crystal  case  method  remark  zero-point contribution to the precursor-state energy (referenced to the gas-phase molecule and pristine glass) [eV]  ΔE_ZPE for the reaction (starting from the free gas and the empty glass) [eV]
amorphous GeSe₂ network  reaction Ge-Se + HCl → Ge-Cl + H-Se of one molecule with one Ge-Se bond, single site chosen for a low-energy product: bond length 2.4 Å, Ge under attack with 4 Se neighbors, departing Se with 2 Ge neighbors and a bond angle of 79°  r2SCAN+rVV10  a learned potential made the glass  0.03  0.05